{"compound": "GeS₂ in the amorphous state", "system": "reaction Ge-S + H2 → Ge-H + H-S of one molecule with one Ge-S bond, at one 2.26 Å bond picked as typical, with the attacked Ge bonded to 4 S, and the leaving S to 2 Ge at an angle of 82° to the bond", "method": "r²SCAN+rVV10", "remark": "barely checked against measurements; a learned potential made the glass; probably about 0.2 eV too low, to judge by coupled cluster on molecules", "TS energy (relative to the isolated molecule and bare glass) [eV]": 2.09, "transition-state energy above the molecule's lowest state beside the bond [eV]": 1.87}
{"compound": "GeO₂ in the amorphous state", "system": "reaction Ge-O + HCl → Ge-Cl + H-O of one molecule with one Ge-O bond, at one 1.74 Å bond picked as typical, with the attacked Ge bonded to 4 O, and the leaving O to 2 Ge at an angle of 126° to the bond", "method": "PBE0-D3(BJ) on r²SCAN+rVV10 geometries", "remark": "barely checked against measurements; a learned potential made the glass; probably about 0.2 eV too low, to judge by coupled cluster on molecules; the highest of 2 saddles; the attacked bond doesn't fully break", "TS energy (relative to the isolated molecule and bare glass) [eV]": 0.84, "transition-state energy above the molecule's lowest state beside the bond [eV]": 0.98}
{"compound": "Ge(100)-(2×1) passivated with one H per dimer atom (two per dimer)", "system": "etch step (*Ge)2(*GeH)GeCl + Cl(g) → (*Ge)2GeCl2 + *GeH• (Cl• breaking the Ge-Ge dimer bond), 1.28 nm² cell", "method": "r²SCAN+rVV10", "remark": "this method missed its lab check on barriers; a barrierless path may exist; a lower path may exist; its electronic state is in doubt; semilocal DFT tends to lower or remove radicals' barriers; the etchant has already bound at the start; the saddle may be that of another motion; without the halogen atom's spin-orbit coupling", "transition-state energy relative to the separated reactants [eV]": -1.46}
{"compound": "fluorinated bixbyite In2O3(111), with 3.4 F per nm²", "system": "ligand transfer F* + SnCl4 → Cl* + SnFCl3, which hands Cl to a top In atom (originally bonded to 3 O and 3 F), 1.78 nm² cell", "method": "RPBE//r²SCAN+rVV10", "remark": "r2SCAN+rVV10 missed its lab check on barriers; a higher saddle may lie on the way; the barrier may be largely the molecule's release from another site", "transition-state energy relative to the separated reactants [eV]": 1.17, "reverse barrier from the adsorbed products [eV]": 0.97}
{"compound": "SiOCN (amorphous, 11 at% H, model formula Si₄₀O₄₀N₁₈C₁₀H₁₄)", "system": "reaction Si-C + CH3OH → Si-OCH3 + H-C of one molecule with one Si-C bond, at one 1.84 Å bond picked as typical, with the attacked Si bonded to 1 O and 3 C, and the leaving C to 2 H and 2 Si at angles of 105°, 109° and 114° to the bond", "method": "PBE0-D3(BJ) on r²SCAN+rVV10 geometries", "remark": "barely checked against measurements; the glass is a bond-switching model; probably about 0.2 eV too low, to judge by coupled cluster on molecules", "TS energy (relative to the isolated molecule and bare glass) [eV]": 2.77, "transition-state energy above the molecule's lowest state beside the bond [eV]": 3.57}
{"compound": "amorphous SiOC (9 at.% C, no H, modeled as Si₄₂C₁₀O₆₄)", "system": "reaction Si-O + CH3OH → Si-OCH3 + H-O of one molecule with one Si-O bond, at one 1.67 Å bond picked for a low transition state, with the attacked Si bonded to 4 O, and the leaving O to 2 Si at an angle of 133° to the bond", "method": "PBE0-D3(BJ) on r²SCAN+rVV10 geometries", "remark": "barely checked against measurements; the glass is a bond-switching model; probably about 0.2 eV too low, to judge by coupled cluster on molecules", "TS energy (relative to the isolated molecule and bare glass) [eV]": -0.41}
{"compound": "fluorosilicate glass (SiOF) with 7% F (modelled as Si36F8O68)", "system": "reaction Si-O + HBr → Si-Br + H-O of one molecule with one Si-O bond, mean over 3 typical bonds", "method": "rev-vdW-DF2 on r²SCAN+rVV10 geometries", "remark": "barely checked against measurements; the glass is a bond-switching model; probably about 0.2 eV too low, to judge by coupled cluster on molecules; at some sites the attacked bond doesn't fully break", "TS energy (relative to the isolated molecule and bare glass) [eV]": 1.62, "transition-state energy above the molecule's lowest state beside the bond [eV]": 1.84}
{"compound": "Si-rich a-SiN:H with 13 at.% H (Si₅₂N₅₆H₁₆ model)", "system": "reaction Si-Si + HCl → Si-Cl + H-Si of one molecule with one Si-Si bond, at one 2.41 Å bond picked as typical, with the attacked Si bonded to 1 H, 2 N and 1 Si, and the leaving Si to 3 N and 1 Si at angles of 107°, 110° and 111° to the bond", "method": "r²SCAN on r²SCAN+rVV10 geometries", "remark": "barely checked against measurements; the glass is a bond-switching model; other bonds change too; probably about 0.2 eV too low, to judge by coupled cluster on molecules", "TS energy (relative to the isolated molecule and bare glass) [eV]": 2.61, "transition-state energy above the molecule's lowest state beside the bond [eV]": 0.71}
{"compound": "amorphous SiO_x (x = 1.75) in a supercell of composition Si₄₀O₇₀", "system": "reaction Si-O + H2 → Si-H + H-O of one molecule with one Si-O bond, at one 1.61 Å bond picked as typical, with the attacked Si bonded to 4 O, and the leaving O to 2 Si at an angle of 123° to the bond", "method": "r²SCAN on r²SCAN+rVV10 geometries", "remark": "barely checked against measurements; the glass is a bond-switching model; probably about 0.2 eV too low, to judge by coupled cluster on molecules; the highest of 2 saddles", "TS energy (relative to the isolated molecule and bare glass) [eV]": 2.85, "transition-state energy above the molecule's lowest state beside the bond [eV]": 2.86}
{"compound": "amorphous La2O3", "system": "reaction La-O + H2O → La-OH + H-O of one molecule with one La-O bond, lowest found in a search over such bonds", "method": "PBE0-D3(BJ) on r²SCAN+rVV10 geometries", "remark": "barely checked against measurements; a learned potential made the glass; probably about 0.2 eV too low, to judge by coupled cluster on molecules; the search is unsure in glasses with a metal; the molecule may have easier ways to react; the attacked bond doesn't fully break", "TS energy (relative to the isolated molecule and bare glass) [eV]": -1.41}
{"compound": "phosphosilicate glass with one P to eight Si (modelled as Si32P4O74)", "system": "reaction P=O + HCl → P(Cl)-OH of one molecule with one P=O bond, at one 1.45 Å bond picked for a low transition state, with the attacked P bonded to 4 O, and the double bond's O to 1 P", "method": "r²SCAN+rVV10", "remark": "barely checked against measurements; the glass is a bond-switching model; probably about 0.2 eV too low, to judge by coupled cluster on molecules; the highest of 2 saddles", "TS energy (relative to the isolated molecule and bare glass) [eV]": 0.71, "transition-state energy above the molecule's lowest state beside the bond [eV]": 1.10}
{"compound": "α-quartz SiO₂(101̄0) with 7.6 × 10¹⁴ vicinal silanols cm⁻²", "system": "etch step (*O)2SiF2 + HF(g) + NH3(g) → (*O)SiF3 + *OH + NH3(g) (HF breaking the Si-O back bond, with NH3 as the proton's relay; once the site has reacted with 1 HF), 1.31 nm² cell", "method": "HSE06-D3(BJ)//r²SCAN+rVV10 with a ωB97M-V cluster correction", "remark": "r2SCAN+rVV10 missed its lab check on barriers; a lower path may exist", "transition-state energy relative to the separated reactants [eV]": -0.47, "reverse barrier from an intermediate [eV]": 0.14}
{"compound": "(0001) surface of β-Si₃N₄ terminated by OH (6.0 nm⁻²) and NH (6.0 nm⁻²)", "system": "etch step (*N)2(*NH)Si(OH) + HF(g) + NH3(g) → (*N)2SiF(OH)···*NH2 + NH3(g) (HF adding across the Si-N back bond (to *NH), with NH3 as the proton's relay), 1.50 nm² cell", "method": "HSE06-D3(BJ)//r²SCAN+rVV10 with a CCSD(T) cluster correction", "remark": "r2SCAN+rVV10 missed its lab check on barriers; a higher saddle may lie on the way; a lower path may exist; the saddle covers only a later part of the step; the surface is metastable, as it has a lower form", "transition-state energy relative to the separated reactants [eV]": 0.32}
{"compound": "amorphous GeSe", "system": "reaction Ge-Se + H2O → Ge-OH + H-Se of one molecule with one Ge-Se bond, at one 2.52 Å bond picked for a low transition state, with the attacked Ge bonded to 3 Se, and the leaving Se to 2 Ge at an angle of 89° to the bond", "method": "rev-vdW-DF2 on r²SCAN+rVV10 geometries", "remark": "barely checked against measurements; a learned potential made the glass; probably about 0.2 eV too low, to judge by coupled cluster on molecules; the attacked bond doesn't fully break; a higher saddle may lie on the way", "TS energy (relative to the isolated molecule and bare glass) [eV]": 0.49, "transition-state energy above the molecule's lowest state beside the bond [eV]": 0.84}
{"compound": "amorphous GeSe2", "system": "reaction Ge-Se + HCl → Ge-Cl + H-Se of one molecule with one Ge-Se bond, mean over 3 typical bonds", "method": "rev-vdW-DF2 on r²SCAN+rVV10 geometries", "remark": "barely checked against measurements; a learned potential made the glass; probably about 0.2 eV too low, to judge by coupled cluster on molecules", "TS energy (relative to the isolated molecule and bare glass) [eV]": 0.82, "transition-state energy above the molecule's lowest state beside the bond [eV]": 0.73}
{"compound": "OH-covered bixbyite Y₂O₃(111), bridging OH site density 3.1 per nm²", "system": "reaction O-H* + Y(EtCp)3 → O-Y(EtCp)2* + EtCpH (first ligand exchange), 1.94 nm² cell", "method": "rev-vdW-DF2//r²SCAN+rVV10", "remark": "r2SCAN+rVV10 missed its lab check on barriers", "transition-state energy relative to the separated reactants [eV]": -0.65, "reverse barrier from the adsorbed products [eV]": 0.59}